First-principles data

[PBEsol] WGeSi [C2/m]: DOS near E_F (about ±0.2 eV) = 0.178 states/eV per atom
[r2SCAN] LaYAl6(11-20) slab [P-6m2], 12.9 Å thick film: DOS near E_F (about ±0.2 eV) = 0.425 states/eV per atom
[LDA] rutile-type iridium oxide(001) slab, 7.9 Å thick film: DOS near E_F (about ±0.2 eV) = 0.842 states/eV per atom
[PBE] WPdSi(001) slab [Pnma], 7.5 Å thick film: DOS near E_F (about ±0.2 eV) = 0.521 states/eV per atom
[LDA] ZrNiSi2(010) slab [Pmn21], 5.7 Å thick film: DOS near E_F (about ±0.2 eV) = 0.580 states/eV per atom
[PBEsol] Fe [Fm-3m], (111) surface, 5.9 Å film (remark: doubtful): DOS near E_F (about ±0.2 eV) = 1.637 states/eV per atom
[r2SCAN] CaMn2P2(11-20) slab [P-3m1], 5.6 Å thick film: DOS near E_F (about ±0.2 eV) = 0.549 states/eV per atom, near-E_F spin polarization = 10.83 %, maximum local spin moment = 3.256 μ_B
[r2SCAN] Ga2CO [R3m]: DOS near E_F (about ±0.2 eV) = 0.109 states/eV per atom
[PBE] FeB-type TiSi [Pnma], (001) surface, 12.3 Å film: DOS near E_F (about ±0.2 eV) = 0.757 states/eV per atom
[LDA] TiBr3 [R-3]: DOS near E_F (about ±0.2 eV) = 0.727 states/eV per atom, near-E_F spin polarization = 96.85 %, maximum local spin moment = 0.854 μ_B
[PBEsol] ordered Ta0.5Nb0.5C [P-6m2]: DOS near E_F (about ±0.2 eV) = 0.426 states/eV per atom, average electron speed at the Fermi level = 6.317 10⁵ m/s
[LDA] GaAlNAs [P3m1]: DOS near E_F (about ±0.2 eV) = 0.105 states/eV per atom